{"formula": "rhombohedral SnHfO₃", "sg": "R3̄", "case": "-4.5% biaxial strain in the (0001) plane", "xc": "PBE0@PBE", "theoretical direct band gap [eV]": 4.729}